Calculated properties

Within PBE0, the Sc-Ti pair (ScHf–TiHf) in monoclinic HfO2 (space group P21/c) (remark: the host may rearrange around Sc_Hf–Ti_Hf(+1)) is found to have a (2+/1+) thermodynamic transition level above the valence band edge of 0.56 eV and a (1+/0) thermodynamic transition level above the valence band edge of 0.72 eV. A S vacancy (VS) in YAuS2 (space group R-3m) was studied in r2SCAN+rVV10 with HSE06 band edges, where its (2+/0) thermodynamic transition level above the valence band edge equals 0.50 eV and its (2+/0) thermodynamic transition level below the conduction band edge equals 2.26 eV. Within r2SCAN with HSE06 band edges, W at the Ta position (WTa) in Zn2TaN3 (space group Cmc21) is found to have an emission FWHM at 300 K for hole capture in charge state 0 of 0.51 eV. Within HSE, the (11-1) surface of SrP2 (space group P21/c) (ending in P over P and Sr, from the bulk band edges) is found to have an electron affinity (EA) of 2.38 eV.